| Compound | Symmetry | Case | Theory | Remark | Result |
|---|---|---|---|---|---|
| Sc5Co4Pd | P4/mmm | - | MACE-MPA-0 (machine-learned potential) | - | formation energy -0.47 eV atom⁻¹ |
| TaLi5Zn4 | No. 123 | - | HSE06 | - | volume 15.7 Å³/atom |
| HgMgSe2 | No. 160 | - | r2SCAN | - | volume 27.9 Å³/atom |
| Zr2InN MAX phase | - | -1% uniaxial strain along [0001] | MGGAC | - | electronic DOS in a window of about ±0.2 eV centered on the Fermi energy 0.401 states/eV per atom |
| Co6NbSi4 | No. 187 | - | PET-OMat-S (machine-learned potential) | - | formation energy -0.53 eV atom⁻¹ |
| MgBeCd2Te4 | No. 156 | on the lattice of MgBeZn2Te4 | HLE17 | - | calculated VBM–CBM gap 2.25 eV |
| SnSe (tin selenide) | No. 11 | - | vdW-DF-C09 | - | electron band mass 0.21 m₀ |
| Cs3FeSe4 | I4/mmm | - | r2SCAN | not the ground state; doubtful: the cell isn't fully relaxed | net magnetic moment μ 0.62 μB per atom |